Simulation summary

Task: estimate the optB88-vdW result for CaAl$_4$As$_4$Se (R3m, #160).
Answer: calculated smallest direct gap 1.117 eV

In experiments on unstrained Ti2AlN (MAX phase, P63/mmc), the band gap is 0 eV (a metal, no gap).
Q: What does TPSS give for MAX-phase Ti$_2$AlN (-2% strain applied along the [1$\bar{1}$00] axis)?
A: The calculated band gap is 0.00 eV.

Task: estimate the DFT (PBEsol) result for HfPtRhIn (F$\bar{4}$3m, #216).
Answer: density of states within about 0.2 eV of the Fermi level 0.569 states/eV per atom, mean Fermi velocity 5.151 10⁵ m/s, Drude plasma energy (mean over directions) 5.025 eV and resistivity times mean free path, ρλ (mean over directions) 10.93 10⁻¹⁶ Ω m²

Q: What does DFT (PBEsol) give for Fe$_5$Al$_3$ (Im$\bar{3}$m, #229)?
A: The density of states within about 0.2 eV of the Fermi level is 0.945 states/eV per atom, the spin polarisation near the Fermi level is -43.84 % and the largest spin moment on one atom is 2.154 μB.